DFT results

formula  case  method  remark  potential energy relative to the slab at rest and the projectile at infinity [eV]
clean Si(100)-p(2×2) (buckled dimers) + 13.5 F/nm²  one impact of a neutral 15 eV Ar atom, perpendicular incidence, aimed 0.1 Å off the highest Si atom, path 1.30 Å from F (0.8 Å above the top) and 1.50 Å from F (0.6 Å above the top), substrate at 0 K, at maximum force on the projectile  r²SCAN+rVV10 on r²SCAN geometries  not checked against measurements; one trajectory, not a mean  7.64